{"formula": "Lu2O3", "case": "(0001) film, about 12 Å thick", "xc": "LAK", "theoretical minimum vertical band gap [eV]": 4.622}
{"formula": "4H-zinc sulfide", "case": "neutral S monovacancy (site 2 of 2), 32-atom cell", "xc": "DFT (PBEsol)", "theoretical maximum bandgap in the neighbourhood of the Fermi energy [eV]": 1.519, "theoretical energy gap between occupied and unoccupied states [eV]": 1.519, "measured": "undoped ZnS (4H, P63mc): band gap = 3.85 eV"}
{"formula": "trigonal Mg3STe2(11-20) surface", "sg": "P3m1, no. 156", "case": "10.9 Å film", "xc": "HSE06@PBE", "theoretical minimum vertical band gap [eV]": 3.085}
{"formula": "monoclinic MoW2SiGe5(001) surface", "sg": "C2, no. 5", "case": "13.5 Å film", "xc": "DFT (PBE)", "work function [eV]": 4.38}
{"formula": "Sc2ZnO4", "sg": "Fd-3m", "xc": "DFT (PBEsol)", "mean atomic volume [Å3/atom]": 11.8}
{"formula": "In3GaN4", "sg": "P3m1", "xc": "GFN1-xTB (tight binding)", "mean atomic volume [Å3/atom]": 16.1}
{"formula": "orthorhombic CuAgO", "sg": "Cmme, no. 67", "xc": "hybrid DFT (HSE06)", "theoretical maximum bandgap in the neighbourhood of the Fermi energy [eV]": 1.510, "theoretical energy gap between occupied and unoccupied states [eV]": 1.510}
{"formula": "triclinic Ga4In2P5As", "sg": "P1, no. 1", "case": "Hg incorporated on the In sublattice (next to 1 As and 3 P), 1 in 4", "xc": "DFT (PBEsol)", "substitution energy E_sub [eV]": 1.07}
{"formula": "Sb2SeTe2", "case": "sheet", "xc": "hybrid DFT (HSE06)", "remark": "doubtful", "electron affinity (EA) [eV]": 4.24}
{"formula": "cubic InScRbCsF6", "sg": "F-43m, no. 216", "xc": "hybrid DFT (HSE06)", "theoretical energy gap [eV]": 5.03}
{"formula": "BiSbTe3", "sg": "P21/m", "case": "sheet, 1 layer", "xc": "rVV10", "ionization potential (IP) [eV]": 5.26}
{"formula": "trigonal SnZrSe4", "sg": "P-3m1, no. 164", "case": "neutral Se monovacancy (next to 3 Sn), 24-atom cell, from the pure elements", "xc": "DFT (PBE)", "remark": "doubtful: it includes the strain energy of another functional's geometry", "formation energy E_f [eV]": 1.04}
{"formula": "trigonal Hg3Cd3S3TeSe2", "sg": "P31m, no. 157", "xc": "Stillinger-Weber (force field)", "mean atomic volume [Å3/atom]": 27.2}
{"formula": "hexagonal FeMoB", "sg": "P-62m, no. 189", "xc": "DFT (PBEsol)", "ΔE_f [eV atom⁻¹]": -0.44}
{"formula": "romarchite (tin monoxide)", "xc": "optB88-vdW", "theoretical minimum vertical band gap [eV]": 2.141, "measured": "smallest direct gap = 2.27 eV"}
{"formula": "trigonal ordered InSe0.5S0.5", "sg": "P3m1, no. 156", "case": "ultrathin sheet, 4 layers", "xc": "HSE06@PBE", "theoretical energy gap [eV]": 1.47}
{"formula": "Pd2SiGe", "sg": "P21", "xc": "DFT (r2SCAN)", "remark": "doubtful: it includes the strain energy of another functional's geometry", "ΔE_f [eV atom⁻¹]": -0.30}
{"formula": "hexagonal Al9NiFeBa", "sg": "P-6m2, no. 187", "xc": "DFT (r2SCAN)", "remark": "doubtful: it includes the strain energy of another functional's geometry", "ΔH_mix relative to BaFe2Al9 (P6/mmm) and BaNi2Al9 (P6/mmm) [meV atom⁻¹]": -34.44}
{"formula": "orthorhombic ordered Sn0.5Ge0.5O2(010) surface", "sg": "Cmmm, no. 65", "case": "13.3 Å film", "xc": "DFT (PBE)", "average nearest-neighbor distance [Å]": 1.956, "height difference between the highest and lowest nuclei in the film [Å]": 12.61, "shortest interatomic distance [Å]": 1.867}
{"formula": "beta-quartz GeO2", "sg": "P6222", "xc": "DFT (PBE)", "max. Γ phonon freq. (computed cell) [cm⁻¹]": 974.3}
{"formula": "rhombohedral aluminum carbide(11-20) surface", "case": "8.3 Å film", "xc": "r²SCAN+D4", "remark": "doubtful: it includes the strain energy of another functional's geometry", "E_surf [J/m2]": 2.21}
{"formula": "α-PbO", "sg": "P4/nmm", "case": "sheet, 1 layer", "xc": "vdW-DF-C09", "cleavage energy E_cl [J/m2]": 0.44}
{"formula": "monoclinic InBiSe3", "sg": "C2/m, no. 12", "case": "ultrathin sheet, 1 layer", "xc": "optB88-vdW", "ionization potential (IP) [eV]": 5.94}
{"formula": "trigonal ordered Sn0.5Ge0.5", "sg": "P3m1, no. 156", "xc": "DFT (r2SCAN)", "mean atomic volume [Å3/atom]": 29.1}